formula & symmetry & system & theory & remark & result \\
\hline
(100)-oriented monoclinic ThTlTe$_2$Br surface & P2$_1$/m & 9.1 Å slab & DFT (PBEsol) & - & calculated smallest direct gap 1.344 eV \\
tetragonal La$_8$PtGe$_5$ & I$\bar{4}$ & - & MS0 & - & calculated electronic gap between occupied and empty levels 0.000 eV \\
Hf3CoGe2 & Pnma & (100) surface, 15.8 Å film & PET-OMat-S (machine-learned potential) & - & E$_{surf}$ 1.57 J/m² \\
(100)-oriented tetragonal MgPt$_5$Al$_2$ surface & I4/mmm & 4.0 Å slab & HSE06 hybrid DFT & doubtful: it includes the strain energy of another functional's geometry & E$_{surf}$ 1.70 J/m² \\
hexagonal SrTa$_4$O$_{11}$ & P6$_3$22 & - & DFT-LDA & - & calculated largest gap near E$_F$ 3.505 eV; calculated electronic gap between occupied and empty levels 3.505 eV \\
MgZrAg & P4/nmm & (101) surface, 12.6 Å film & DFT-LDA & - & work function 3.64 eV \\
(010)-oriented orthorhombic Mo$_2$Co$_3$Si$_4$ surface & Imm2 & 17.3 Å slab & PBEsol+DMFT & - & largest local d moment surviving at long times in the paramagnet 0.195 μB; largest equal-time local magnetic moment of any d shell 1.825 μB; quasi-particle mass in units of the bare band mass 1.178 \\
(110)-oriented orthorhombic LiCN surface & Pnma & 10.1 Å slab & HSE06 hybrid DFT & - & average nearest-neighbor distance 1.448 Å; film thickness (nucleus to nucleus) 9.316 Å; smallest interatomic separation 1.160 Å \\